Computed values

amorphous phase of InGaZnO<sub>4</sub> (3 K/ps quench), In atom (bonded to 6 O; to 5 O without the defect; 2.69 Å from the defect) at interstitial H (charge +1; as a hydroxyl; nearest metals Ga at 2.5 Å, Ga at 2.6 Å, In at 2.6 Å, In at 2.7 Å and In at 2.7 Å)
functional: HSE06 on r2SCAN geometries
remark: such values missed their lab check, which had only other elements; a learned potential made the glass; the sign means little, as η is near 1
¹¹⁵In quadrupole coupling C_Q (eQV_zz/h): -303 MHz